Simulation summary

Q: What does WC+U give for thortveitite-type Mn2V2O7 (-0.8% biaxial strain in the (001) plane)?
A: The net magnetic moment is 0.9 μB/atom.

Q: What does r2SCAN meta-GGA give for CGeSi3 [Imm2]?
A: The density of states within about 0.2 eV of the Fermi level is 0.040 states/eV per atom.

Q: What does GGA-PBEsol give for W3MoO12 [I4mm] (-1% biaxial strain in the (110) plane)?
A: The volume is 14 Å³/atom.

Task: estimate the PBE+U result for orthorhombic GdAg3Si2 [Imma, #74].
Answer: calculated gap between filled and empty bands at the mesh's k-points, which can be wider than the band gap (0 if under 0.1 eV) 0.00 eV

Task: estimate the GGA-PBEsol result for ZnYGaSe2Te2 [C2].
Answer: mean distance from the Y site to its 4 nearest neighbours 2.929 Å

Q: What does WC give for cubic CaCu4In [F-43m, #216] (at 2 GPa)?
A: The density of states within about 0.2 eV of the Fermi level is 0.452 states/eV per atom.

Task: estimate the DFT-LDA result for monoclinic Pb2Mn2STe3 [C2/m, #12] (remark: not the ground state).
Answer: net magnetic moment 1.2 μB/atom

As measured, unstrained Zn3As2 (tetragonal) has a band gap of 0.93 eV (300 K).
Task: estimate the WC result for trigonal Zn3As2 [P-3m1, #164] (on the lattice of Zn3Sb2).
Answer: calculated band gap 0.0 eV